Simulation summary

hydroxylated monoclinic HfO2(001), with 7.6 bridging OH per nm², N atom (bonded to H and 2 C, and to Hf of the surface) of intact adsorbed HNMe2, coverage 0.95 per nm²
functional: r2SCAN ΔSCF on r2SCAN+rVV10 geometries
remark: its lab check passed, but had no case like this
core-level N 1s binding energy (from the vacuum level of the adsorbate-free surface, calibrated to one measured line): 404.91 eV